Simulation summary

With DFT-r2SCAN, we obtain for vacancy-assisted yttrium migration in tetragonal Ru2Al3 (I4/mmm) (replacing ruthenium, with a ruthenium-site vacancy as its partner) a magnetic moment of Y in the lowest-energy state of 0 μ_B, a ground-state relaxation volume of 13.3 Å3, a nearest yttrium-aluminum separation in the lowest-energy state of 2.68 Å and a nearest yttrium-ruthenium separation in the lowest-energy state of 3.39 Å.